crystal, symmetry, case, functional, remark, E_vac − EF [eV]
Cu3Al, P63/mmc, "(10-10) surface, 8.9 Å film", HSE06, doubtful, 4.50